At the MACE-MPA-0 (machine-learned potential) level, Ta5VPd2 (space group P-4m2) shows a lowest optical phonon frequency at Γ (imaginary shown as negative) of 77.43 cm⁻¹.
At the HSE06 level, MgB2GeO6 (space group R-3) shows a lattice parameter a of 4.569 Å, a unit-cell parameter c of 14.42 Å, a theoretical density of 4.099 g cm⁻³, a mean NN distance of 1.501 Å, a minimum distance from O to its nearest neighbors of 1.375 Å and a maximum distance from O to its first-shell neighbors of 1.375 Å.
According to PBEsol, Ti2FeAuCo2Al2 (space group P-4m2) (remark: not the ground state) has a polycrystalline shear wave velocity of 3.005 km s⁻¹ and a Debye temperature from elastic constants of 426.0 K.
According to HSE06, Zr3Ni3Ge2Si (space group P-62m) has a ΔEf of -0.84 eV per atom.
At the HSE06+D3(BJ) level, Hf2WS4Se2 (space group Cm) shows a computed energy gap of 0.00 eV.
At the EAM (force field) level, Ti2Pt3 (space group Cmcm) shows a lowest optical phonon frequency at Γ (imaginary shown as negative) of 58.32 cm⁻¹.
At the MN12-SX level, AgCu (space group P4/mmm) (-2% [100] uniaxial strain) (remark: doubtful) shows an average electron speed at the Fermi level of 14.65 10⁵ m/s.
According to r²SCAN, Sn5C4O (space group R-3m) has a theoretical density of 7.813 g cm⁻³, a mean NN distance of 2.336 Å, a lattice parameter a of 3.412 Å, a unit-cell parameter c of 41.59 Å and a mean bond length between the Sn site and its 6 nearest neighbours of 2.413 Å.
According to AM05, Na4Cu2I5Cl (space group C2/m) has a harmonic average of the effective mass of holes over crystal directions of 1.066 mₑ.
At the PBEsol level, Sc3AsS3 (space group P21/m) shows a lowest optical phonon frequency at Γ (imaginary shown as negative) of 59.93 cm⁻¹.
According to PBEsol+DMFT, Mn3Co4Al (space group Cmmm) (+2.25% biaxial strain in the (001) plane) has a maximum PM-phase persistent d-shell moment of 3.209 μB and a max. instantaneous d moment of 3.442 μB.
According to r²SCAN, K2Pb2AsP (space group R3m) has an average volume per atom of 32.6 Å³ per atom.